Crystal  Symmetry  Case  Theory  Remark  Result
Co2NiIn3  I4/mmm  I4/mmm order with 56% unlike pairs  MS1  -  mean density of states in a window of roughly ±0.4 eV centred on EF 0.390 states/eV per atom; spin polarization near the Fermi level -21.17 %; maximum spin magnetic moment on a single atom 1.365 Bohr magnetons
Ni4CoCu3O8  R-3m, #166  fixed Pd4CoCu3O8 cell  BEEF-vdW  -  mean density of states in a window of roughly ±0.4 eV centred on EF 1.024 states/eV per atom; spin polarization near the Fermi level -16.56 %; maximum spin magnetic moment on a single atom 0.430 Bohr magnetons
SiTe2  Pa-3  +0.8% uniaxial strain along [111]  OFR2  -  mean density of states in a window of roughly ±0.4 eV centred on EF 0.579 states/eV per atom
Co2AlSi  Fm-3m, #225  nonmagnetic calculation  r²SCAN  -  mean density of states in a window of roughly ±0.4 eV centred on EF 0.762 states/eV per atom; energy relative to the ferromagnetically initialized state 160.1 meV per Co atom
Zr4AlIn  Cm, #8  -  HSE06  -  mean density of states in a window of roughly ±0.4 eV centred on EF 0.733 states/eV per atom
Ag3Mn3VS8  R-3m, #166  (0001) in-plane biaxial strain of +0.75%  HISS  -  mean density of states in a window of roughly ±0.4 eV centred on EF 0.126 states/eV per atom; spin polarization near the Fermi level 99.88 %; maximum spin magnetic moment on a single atom 4.261 Bohr magnetons; E(ε) − E(0) 0.625 meV per atom; mean in-plane stress σ∥ (positive = tensile) 0.682 GPa
NbSTe  Cm  at 6 GPa  rev-vdW-DF2  doubtful: the average over energy may be far from the value at the Fermi level itself, and can even change the other way  mean density of states in a window of roughly ±0.4 eV centred on EF 0.683 states/eV per atom
WCr2PtP  P4/mmm, #123  -  r²SCAN  -  mean density of states in a window of roughly ±0.4 eV centred on EF 0.968 states/eV per atom; Voigt–Reuss–Hill shear modulus 49.54 GPa; Young's modulus (Voigt–Reuss–Hill average) 131.2 GPa; maximum spin magnetic moment on a single atom 2.677 Bohr magnetons; ν (Hill average) 0.325
YFeCd5  P4/mmm, #123  (110) in-plane biaxial strain of +1.6%  r²SCAN  not the ground state  mean density of states in a window of roughly ±0.4 eV centred on EF 0.639 states/eV per atom; maximum spin magnetic moment on a single atom 2.873 Bohr magnetons
La2BiTe  Cmme  -0.75% biaxial strain in the (001) plane  BEEF-vdW  -  mean density of states in a window of roughly ±0.4 eV centred on EF 0.698 states/eV per atom
SrCaCuO2F2  Cmcm, #63  -  r²SCAN  -  mean density of states in a window of roughly ±0.4 eV centred on EF 0.103 states/eV per atom; Voigt–Reuss–Hill shear modulus 54.24 GPa; Young's modulus (Voigt–Reuss–Hill average) 139.3 GPa; ν (Hill average) 0.284; longitudinal sound speed in the polycrystalline material 6.230 km s⁻¹; transverse wave speed cT in a polycrystalline solid 3.419 km s⁻¹
Fe5Co2Ni5  C2/m, #12  under +2.25% shear between [010] and [001]  r²SCAN  -  mean density of states in a window of roughly ±0.4 eV centred on EF 0.648 states/eV per atom; spin polarization near the Fermi level -59.41 %; maximum spin magnetic moment on a single atom 3.043 Bohr magnetons; E(ε) − E(0) 2.154 meV per atom; shear stress σs 2.710 GPa
ScIn2Se4  Imma, #74  fixed ScIn2S4 cell  PBEsol  -  mean density of states in a window of roughly ±0.4 eV centred on EF 0.354 states/eV per atom
Mo7Co6  R-3m  +1.5% uniaxial strain along [1-100]  r²SCAN  -  mean density of states in a window of roughly ±0.4 eV centred on EF 0.973 states/eV per atom; E(ε) − E(0) 2.664 meV per atom; σ_uniaxial (tensile > 0) 4.381 GPa
Sb2O5  Cmmm  -  TM  -  mean density of states in a window of roughly ±0.4 eV centred on EF 0.188 states/eV per atom; energy difference ΔE with respect to the C2/c phase 128.4 meV per atom
Ti5Cu6Al  Immm, #71  -  PBEsol  -  mean density of states in a window of roughly ±0.4 eV centred on EF 0.932 states/eV per atom; spin polarization near the Fermi level 7.52 %; Voigt–Reuss–Hill shear modulus 45.96 GPa; Young's modulus (Voigt–Reuss–Hill average) 124.5 GPa; maximum spin magnetic moment on a single atom 0.745 Bohr magnetons; ν (Hill average) 0.355
Ba4CuAgAu2O8  I4/mmm, #139  under 5 GPa  PBEsol  doubtful: the average over energy may be far from the value at the Fermi level itself, and can even change the other way  mean density of states in a window of roughly ±0.4 eV centred on EF 0.600 states/eV per atom
Sc4ZrS  C2/c, #15  under 0.5 GPa  LDA  -  mean density of states in a window of roughly ±0.4 eV centred on EF 1.093 states/eV per atom
Rh4Ni3PtGe4  P-43m, #215  under 6 GPa  vdW-DF-cx  -  mean density of states in a window of roughly ±0.4 eV centred on EF 0.443 states/eV per atom
IrRhZnAl  P-43m, #215  -  SCAN  -  mean density of states in a window of roughly ±0.4 eV centred on EF 0.266 states/eV per atom
Hf4Au4BiSb3  Fmm2, #42  -  rVV10  -  mean density of states in a window of roughly ±0.4 eV centred on EF 0.558 states/eV per atom
Ni4V2Ge5  Ibam  +2% uniaxial strain along [100], other dimensions held  r²SCAN  -  mean density of states in a window of roughly ±0.4 eV centred on EF 0.648 states/eV per atom; E(ε) − E(0) 4.223 meV per atom; σ_uniaxial (tensile > 0) 4.829 GPa
Al3B5N6As2  Pmm2, #25  -  r2SCAN+D3(BJ)  -  mean density of states in a window of roughly ±0.4 eV centred on EF 0.204 states/eV per atom
Zr5GaCd2  I4/mcm, #140  -  r²SCAN  -  mean density of states in a window of roughly ±0.4 eV centred on EF 1.146 states/eV per atom